Simulation summary

- TiMnIrRu (space group P4<sub>2</sub>/mmc, no. 131): PBEsol+DMFT largest lasting moment of a d shell in the paramagnet 3.530 μB, largest instantaneous moment of a d shell 3.710 μB
- Mo<sub>3</sub>Ru<sub>3</sub>AgAl (space group Pmm2, no. 25): PBEsol+DMFT largest lasting moment of a d shell in the paramagnet 0.221 μB, largest instantaneous moment of a d shell 1.788 μB, mass enhancement of the quasiparticles 1.206
- NbCo2 (space group P63/mmc), -1% uniaxial strain along [0001]: PBEsol+DMFT largest lasting moment of a d shell in the paramagnet 0.338 μB, largest instantaneous moment of a d shell 1.753 μB, mass enhancement of the quasiparticles 1.420
- VFeCoGa (space group P4<sub>2</sub>/mmc, no. 131): PBEsol+DMFT largest lasting moment of a d shell in the paramagnet 0.462 μB, largest instantaneous moment of a d shell 1.779 μB, mass enhancement of the quasiparticles 1.717
- tetragonal rutile VO<sub>2</sub>: PBEsol+DMFT largest lasting moment of a d shell in the paramagnet 0.661 μB, largest instantaneous moment of a d shell 1.575 μB, mass enhancement of the quasiparticles 2.015
- AuVO<sub>2</sub> (space group R-3m, no. 166), pressurized to 15 GPa: PBEsol+DMFT largest lasting moment of a d shell in the paramagnet 0.620 μB, largest instantaneous moment of a d shell 1.744 μB, mass enhancement of the quasiparticles 1.696
- NbN (space group Fm-3m, no. 225), using the HfN cell parameters: PBEsol+DMFT largest lasting moment of a d shell in the paramagnet 0.118 μB, largest instantaneous moment of a d shell 1.604 μB, mass enhancement of the quasiparticles 1.134
- Ti<sub>3</sub>MoGa<sub>2</sub> (space group Cmmm, no. 65): PBEsol+DMFT largest lasting moment of a d shell in the paramagnet 0.130 μB, largest instantaneous moment of a d shell 1.700 μB, mass enhancement of the quasiparticles 1.166
- CrNi<sub>6</sub>Sn (space group P4/mmm, no. 123): PBEsol+DMFT largest lasting moment of a d shell in the paramagnet 2.193 μB, largest instantaneous moment of a d shell 2.863 μB
- Mn<sub>2</sub>Ge (space group P6<sub>3</sub>/mmc, no. 194), ε_[0001] = -2%, uniaxial: PBEsol+DMFT largest lasting moment of a d shell in the paramagnet 2.561 μB, largest instantaneous moment of a d shell 2.966 μB
- NaLi<sub>2</sub>MoO<sub>4</sub> (space group P-42c, no. 112): PBEsol+DMFT largest lasting moment of a d shell in the paramagnet 0.813 μB, largest instantaneous moment of a d shell 1.635 μB
- MnAgCu<sub>2</sub> (space group R-3m, no. 166): PBEsol+DMFT largest lasting moment of a d shell in the paramagnet 3.687 μB, largest instantaneous moment of a d shell 3.786 μB
- Hf<sub>3</sub>Ru<sub>4</sub>Al (space group R-3m, no. 166): PBEsol+DMFT largest lasting moment of a d shell in the paramagnet 0.053 μB, largest instantaneous moment of a d shell 1.440 μB, mass enhancement of the quasiparticles 1.060
- CoSn<sub>2</sub> (space group I4/mcm, no. 140): PBEsol+DMFT largest lasting moment of a d shell in the paramagnet 0.174 μB, largest instantaneous moment of a d shell 1.394 μB, mass enhancement of the quasiparticles 1.363
- NiSi (space group Pmmn, no. 59), +3.6% shear, axes [100] and [001]: PBEsol+DMFT largest lasting moment of a d shell in the paramagnet 0.036 μB, largest instantaneous moment of a d shell 0.968 μB, mass enhancement of the quasiparticles 1.112
- CaFeOTe (space group Cmcm): PBEsol+DMFT largest lasting moment of a d shell in the paramagnet 3.783 μB, largest instantaneous moment of a d shell 3.815 μB
- V<sub>6</sub>C<sub>3</sub>B (space group R3, no. 146): PBEsol+DMFT largest lasting moment of a d shell in the paramagnet 0.131 μB, largest instantaneous moment of a d shell 1.795 μB, mass enhancement of the quasiparticles 1.253
- MoAl<sub>2</sub>SbO<sub>8</sub> (space group Cmmm, no. 65): PBEsol+DMFT (remark: not the ground state) largest lasting moment of a d shell in the paramagnet 0.930 μB, largest instantaneous moment of a d shell 1.656 μB
- VN (space group I4/mmm, no. 139), using the MnN cell parameters: PBEsol+DMFT largest lasting moment of a d shell in the paramagnet 0.531 μB, largest instantaneous moment of a d shell 1.821 μB, mass enhancement of the quasiparticles 1.708
- PbRhO<sub>3</sub> (space group P6<sub>3</sub>/mmc, no. 194), using the BaRhO<sub>3</sub> cell parameters: PBEsol+DMFT largest lasting moment of a d shell in the paramagnet 0.220 μB, largest instantaneous moment of a d shell 1.361 μB, mass enhancement of the quasiparticles 1.155
- ZrNb<sub>2</sub>AlC<sub>2</sub> (space group P6<sub>3</sub>/mmc, no. 194): PBEsol+DMFT largest lasting moment of a d shell in the paramagnet 0.030 μB, largest instantaneous moment of a d shell 1.685 μB, mass enhancement of the quasiparticles 1.060
- MgLa<sub>3</sub>Ru (space group Pm-3m, no. 221), (001) plane strained biaxially by -0.5%: PBEsol+DMFT largest lasting moment of a d shell in the paramagnet 0.016 μB, largest instantaneous moment of a d shell 1.446 μB, mass enhancement of the quasiparticles 1.014
- MnCu4S5 (space group I-4): PBEsol+DMFT largest lasting moment of a d shell in the paramagnet 3.225 μB, largest instantaneous moment of a d shell 3.536 μB
- KRuBi<sub>2</sub>O<sub>6</sub> (space group R3, no. 146), (0001) plane strained biaxially by -3.6%: PBEsol+DMFT largest lasting moment of a d shell in the paramagnet 1.703 μB, largest instantaneous moment of a d shell 2.178 μB